Computed values

r²SCAN+rVV10 shifted to the HSE06 gap predicts that orthorhombic LuSeAt [No. 59] has a n_∞ of 2.38, a high-frequency dielectric constant of 5.69, a 589 nm refractive index of 2.55, a Δn(λ → ∞) of 0.115, a refractive-index anisotropy at 589 nm of 0.165 and a direct absorption onset at α = 1 μm⁻¹ of 3.32 eV.
r²SCAN shifted to the HSE06 gap gives cubic Ra2NpAmO6 [No. 225] a n_∞ of 2.21, a high-frequency dielectric constant of 4.88, a 589 nm refractive index of 2.38, a direct absorption onset at α = 1 μm⁻¹ of 2.61 eV, a calculated absorption onset energy minus bandgap of 0.15 eV and a direct absorption onset at α = 10 μm⁻¹ of 2.87 eV.
r²SCAN+rVV10 shifted to the HSE06 gap predicts that K3USb2Se6 [C2/m] has a n_∞ of 2.84, a high-frequency dielectric constant of 8.08, a 589 nm refractive index of 2.80, a Δn(λ → ∞) of 0.463, a refractive-index anisotropy at 589 nm of 0.143 and a direct absorption onset at α = 1 μm⁻¹ of 1.35 eV.
r²SCAN+rVV10 shifted to the HSE06 gap predicts that Cs3As2Br9 [P-3m1] has a n_∞ of 2.24, a high-frequency dielectric constant of 5.02, a 589 nm refractive index of 2.48, a Δn(λ → ∞) of 0.011, a refractive-index anisotropy at 589 nm of 0.030 and a direct absorption onset at α = 1 μm⁻¹ of 2.60 eV.